MnFeGe2 (manganese iron germanide) in P6/mmm, no. 191 by DFT (LDA) → atomic volume 13.6 Å³/atom
InGa3Se4 (indium gallium selenide) in P3m1, no. 156, -1% (0001) biaxial strain by revPBE+D3(BJ) → calculated minimum vertical band gap 0.878 eV
Mg2CrSeO8 in Amm2 by HSE03 → calculated minimum vertical band gap 3.571 eV
Mn3Fe4CdO12 (manganese iron cadmium oxide) in C2/m, no. 12 by PBE+U → maximum local spin moment 4.220 Bohr magnetons